Computed values

When a neutral He interstitial in VMnAl2 (P4/mmm) (32-atom cell, from the pure elements) is calculated with DFT-r2SCAN (remark: doubtful), the formation energy E_f is 4.7 eV.

We ran DFT-PBEsol on neutral H in an interstitial position (H_i) in rock-salt PY (32-atom cell, Y-rich) and found that its formation energy E_f is 0.4 eV.

We ran DFT-r2SCAN on a neutral O-site vacancy (V_O) in OSb2Sr2Zn2 (#194) (42-atom cell, from the pure elements) and found that its formation energy E_f is 4.1 eV.

We ran DFT-PBEsol on a neutral Sn vacancy in RaB2SnO6 (R-3) (40-atom cell, from the pure elements) (remark: doubtful: the cell's symmetry or starting geometry may have kept it from a lower structure) and found that its formation energy E_f is 11.7 eV.

We ran DFT-r2SCAN on neutral As on the B site (As_B) (site 2 of 4) in ordered In0.25Al0.75BAs2 (#8) (48-atom cell, from the pure elements) and found that its formation energy E_f is 0.7 eV.

When a neutral Sr-site vacancy (V_Sr) (site 1 of 2) in Ga8Mg3Sr3 (#12) (28-atom cell, from the pure elements) is calculated with MS-B86bl (remark: doubtful: it includes the strain energy of another functional's geometry), the formation energy E_f is 2.7 eV.

We ran DFT-r2SCAN on neutral Ga on the Sc site (Ga_Sc) in Ga5PtSc3 (#189) (27-atom cell, from the pure elements) and found that its formation energy E_f is 2.5 eV.

When a neutral Zr-site vacancy (V_Zr) (8-fold site) in O8PbZr3 (#121) (24-atom cell, from the pure elements) is calculated with DFT-r2SCAN, the formation energy E_f is 17.2 eV.